Calculated properties

Calculations on a RuIr2Co2(10-10) slab (P-3m1) (9.2 Å thick layer) with PBEsol yield a theoretical band gap of 0.00 eV. With r2SCAN, we obtain for MgHfN2 (R-3m) a theoretical band gap of 1.64 eV.